AlSc<sub>2</sub>Zn (No. 225), (110) face, 4.7 Å thick layer by DFT (PBEsol) → mean nearest-neighbour (NN) spacing 2.832 Å, z<sub>max</sub> − z<sub>min</sub> of the slab's atomic positions 2.771 Å, shortest interatomic distance d<sub>min</sub> 2.809 Å